According to r2SCAN+rVV10, a C atom (bonded to 3 C and Hf) of intact adsorbed Hf(MeCp)2Me(OMe) on bare (0001)-oriented ruthenium surface (areal coverage of 0.63 per square nanometer) (remark: partly dissociated, with a bond stretched by over 18%; at best metastable, as a reacted form is lower) has a shortest C–C bond length of 1.40 Å, a maximum bond distance r_max(C–C) of 1.49 Å, a bond length d(C-Hf) of 2.57 Å and a z coordinate relative to the highest non-hydrogen atom of the slab without adsorbate of 3.5 Å.